DFT results

At the PET-OMat-S (machine-learned potential) level, TiHfB<sub>2</sub> in P2<sub>1</sub>/m (+1% biaxial strain in the (001) plane) shows an E(ε) − E(0) of 3.075 meV atom⁻¹ and a mean in-plane stress σ<sub>∥</sub> (positive = tensile) of 4.071 GPa.
According to optB88-vdW, TaScCl<sub>8</sub> in P2 has a mean atomic volume of 26.0 A^3/atom.
According to SevenNet-l3i5 (machine-learned potential), BiNO<sub>4</sub> in I4<sub>1</sub>/amd has a min. optical phonon freq. at Γ (imag. as negative) of -181.7 1/cm.
According to GFN1-xTB (tight binding), zinc-blende aluminum monophosphide has a Voigt–Reuss–Hill shear modulus of 37.87 GPa, a VRH-averaged elastic modulus E of 96.11 GPa, an elastic stiffness coefficient c<sub>11</sub> of 102.6 GPa, an elastic stiffness coefficient c<sub>12</sub> of 52.68 GPa, an elastic stiffness coefficient c<sub>44</sub> of 50.12 GPa and a Poisson's ratio (Voigt–Reuss–Hill average) of 0.269.